Simulation summary

[DFT (r2SCAN)] trigonal ScInN₂ (P3): net spin moment = 0.0 Bohr magnetons per atom
[DFT (r2SCAN)] orthorhombic Sc₂BeSi₃ (Fmmm): net spin moment = 0.0 Bohr magnetons per atom
[r²SCAN+rVV10] rhombohedral Bi₂Cu₂O₅ (R3̄m): formation energy from the elements = -0.8 eV per atom
[DFT (r2SCAN)] YMo2N5 (P-1): formation energy from the elements = -0.8 eV per atom
[DFT (r2SCAN)] orthorhombic Ti₅Ge (Cmcm): formation energy from the elements = -0.3 eV per atom
[r²SCAN+rVV10] hexagonal Al₂TeSe (P6₃mc): bulk elastic modulus = 28 GPa
[an optimally tuned hybrid (PBE-based)] tetragonal BeF₂ (I4₁/a): calculated Eg^dir − Eg (optimally tuned hybrid) = 0.00 eV, tuned short-range Hartree–Fock exchange fraction = 50.6 %, spatial spread of the Wannier orbital on which the hybrid functional is tuned = 0.53 Å²
[DFT (r2SCAN)] rhombohedral Si₃BN₅ (R3̄): crystal density = 3.03 g/cm³, energy relative to competing phases = 39 meV/atom, cohesive energy per atom = 6.17 eV per atom
[r²SCAN+U+rVV10] KV2I6 (C2/m): calculated bandgap = 0.3 eV
[r²SCAN+rVV10] monoclinic Fe₃CrC₂O₄F₁₂ (Cm): formation energy from the elements = -2.3 eV per atom
[DFT (r2SCAN)] tetragonal ScIrO₄ (I4₁md): bulk elastic modulus = 214 GPa
[r²SCAN+DMFT at 600 K with a fixed double counting] rhombohedral TiVRu₄Ge₂ (R3̄m), double counting: fixed, bands: r2scan, kelvin: 600: spectral weight on magnetic ions normalised to the total at the poorer edge of the DMFT energy gap, assigned 0 if there is no gap or a broad band sets it = 0.00 %
[r²SCAN+rVV10] GeTaWS7 (P1): formation energy from the elements = -0.7 eV per atom
[DFT (r2SCAN)] CrWN2 (R-3m): maximum on-site magnetic moment = 1.34 Bohr magnetons, volume magnetization μ0M = 0.08 T, absolute value of the spin polarization at EF = 8 %, E(lowest non-FM order) − E(FM) = -18 meV per magnetic atom
[DFT (r2SCAN)] monoclinic Cr₄Si₃ (C2/m): mean atomic volume = 12 Å3/atom
[r²SCAN+rVV10] Nb2Se5 (C2/m): formation energy from the elements = -0.9 eV per atom